Simulation summary

| Formula | System | Method | Remark | Result |
|---|---|---|---|---|
| clean monoclinic ZrO2(-111) surface | surface Zr atom (bonded to 5 O, and to 2 F of the adsorbate; 0.8 Å below the adsorbate-free surface's top heavy atom) beside reacted ClF3 (split into ClF (on O and Zr) and 2 × F (on Zr)), coverage 0.75 × 10¹⁴ cm⁻² | PBEsol ΔSCF on r2SCAN+rVV10 geometries | its lab check passed, but had no case like this; other products may be lower; less sure for a transition metal in a compound | Zr 3d5/2 relative binding energy (substrate line set to zero) 0.20 eV |
| α-quartz SiO2(0001) with 9.7 geminal silanols per nm² | Zr atom (bonded to 4 Cl, and to 2 O of the surface) of intact adsorbed ZrCl4, coverage 0.70 per nm² | PBEsol ΔSCF on r2SCAN+rVV10 geometries | not checked against measurements; less sure for a transition metal in a compound | shift in Zr 3d5/2 core ionisation energy relative to zirconium attached to 4 Cl in ZrCl4 gas -1.34 eV |